DFT results

1. tetragonal CaGaSi (I41md): r2SCAN formation enthalpy -0.51 eV atom⁻¹
2. H|Ge2|Br at +1% strain with 21×10¹² electrons per cm²: r2SCAN bandgap Stark shift -49 meV, VG 2.62 V, SiO₂-equivalent thickness of the total gate capacitance 1.89 nm
3. orthorhombic CsBi2F7 (Immm): DD-r²SCANH with spin-orbit coupling calculated energy gap 5.79 eV
4. HfO2: monoclinic HfO2 with 1 Ti and 2 H added, and 1 Hf removed, structure 8948a8: PBEsol net change in energy since the start -1.93 eV